Computed values

## *CHCHCCH → *CHCCHC + *H over Ru(10-11)
rev-vdW-DF2 results
remark: not checked against measurements
energy of reaction with all species adsorbed separately: -0.31 eV

## w-CoO(0001) with a bridging OH density of 5.7 × 10¹⁴ cm⁻² (Co native oxide model), reaction HfCl4 → HfCl3* + Cl* at a full inhibitor layer of aniline (bound by aniline + OH* → C6H6N* + H2O; 3.6 per nm²), simulation cell cross-section 1.40 nm²
r2SCAN+rVV10 results
remark: not checked against measurements; other bonds change too
final-state energy with products adsorbed, relative to reactants at infinite separation: -3.01 eV

## bare Cu(111) slab, reaction [C5H7O2]* + Hf(NEtMe)4 → NEtMe* + [C5H7O2]Hf(NEtMe)3* (Hf(NEtMe)4 = tetrakis(ethylmethylamido)hafnium) at a full inhibitor layer of acetylacetone (enol) (bound by Hacac → C5H7O2* + ½ H2; 2.7 per nm²), simulation cell cross-section 1.48 nm²
optB88-vdW//r2SCAN+rVV10 results
remark: not checked against measurements
final-state energy with products adsorbed, relative to reactants at infinite separation: -0.78 eV

## porous OSG (SiCOH) network of composition Si$_{27}$C$_{18}$O$_{45}$H$_{54}$ with three Si atoms for every two methyl groups, reaction Si-O + HBr → Si-Br + H-O of one molecule with one Si-O bond, one representative site, d(Si–O) = 1.62 Å, ∠Si–O–Si = 141°, attacked Si bound to 4 O, leaving O to 2 Si
rev-vdW-DF2 on r2SCAN+rVV10 geometries results
remark: the same calculation in r2SCAN+rVV10 missed its lab check on reaction energies; the glass is a bond-switching model
Δ$_{r}$E relative to the infinitely separated molecule and glass, negative if exoergic: 0.14 eV

## reaction SiCH3* → CH3* + Si* on Si-terminated tetragonal WSi2(112)
rev-vdW-DF2 results
remark: not checked against measurements
energy of reaction with all species adsorbed separately: -0.43 eV

## TiN (100), bare, reaction [C4H9S]* + HfCl4 → Cl* + [C4H9S]HfCl3 at a full inhibitor layer of butanethiol (bound by BuSH → C4H9S* + ½ H2; 5.6 per nm²), less one molecule per cell,, simulation cell cross-section 1.78 nm²
optB88-vdW//r2SCAN+rVV10 results
remark: not checked against measurements; in the adsorbed product the ligand only bridges to the surface; other bonds change too; the reference layer relaxed to a lower form
final-state energy with products adsorbed, relative to reactants at infinite separation: 0.12 eV

## reaction Mo(Cp)* → Mo(cyclo[CCHCHCHCH])* + H* on Mo/N-terminated β-Mo2N(001)
optB88-vdW//rev-vdW-DF2 results
remark: this method puts whole depositions too far uphill
energy of reaction with all species adsorbed separately: 0.16 eV

## bare Co(0001) slab, reaction [C4H7O]* + HfCl4 → Cl* + [C4H7O]HfCl3* at a full inhibitor layer of butanal (bound by butanal → C4H7O* + ½ H2; 6.1 per nm²), less one molecule per cell,, simulation cell cross-section 1.47 nm²
r2SCAN+rVV10 results
remark: not checked against measurements; the reference layer relaxed to a lower form
final-state energy with products adsorbed, relative to reactants at infinite separation: -1.18 eV

## reaction TaF* + H* → Ta* + HF* on Al-terminated Al$_{3}$Ta(110)
rev-vdW-DF2 results
remark: this method puts whole depositions too far uphill
energy of reaction with all species adsorbed separately: 1.97 eV

## SiOCH model surface of methylated a-SiO$_{2}$ (2.8 Si-CH$_{3}$/nm², 1.4 OH/nm²), reaction O-H* + HfCp(NMe2)3 → O-Hf(NMe2)3* + CpH (HfCp(NMe2)3 = (cyclopentadienyl)tris(dimethylamido)hafnium), simulation cell cross-section 1.45 nm²
rev-vdW-DF2//r2SCAN+rVV10 results
remark: not checked against measurements; one patch of a glass that a learned potential made; the slab may have a lower form
reaction energy including product desorption, relative to the separated reactants: -0.76 eV

## clean Si(001)-2×1, strained by −1.5% in its plane, reaction Sb (second layer) + Si (top layer) → Sb (top layer) + Si (second layer) (direct exchange between the top two layers; the two bonded atoms swap places directly, with no adatom or vacancy to help), 2.29 nm² cell
HSE06-D3(BJ)//r2SCAN+rVV10 results
remark: not checked against measurements; its electronic state is in doubt
ΔE$_{rxn}$: -1.20 eV

## amorphous SiCN:H dielectric whose H atomic fraction is 39% (represented by Si$_{36}$N$_{22}$C$_{28}$H$_{54}$), reaction Si-CH3 + H2 → Si-H + CH4 of one molecule with one Si-CH3 bond, at one 1.86 Å Si–C linkage selected for a low-energy saddle point, target Si bonded to 3 N and 1 C, leaving C to 3 H and 1 Si, with Si–C–X angles of 109°, 112° and 113°
r2SCAN on r2SCAN+rVV10 geometries results
remark: the same calculation in r2SCAN+rVV10 missed its lab check on reaction energies; the glass is a bond-switching model
E$_{products}$ − E$_{reactants}$ (free molecule and empty glass as reactants, byproduct removed to the gas phase): -0.24 eV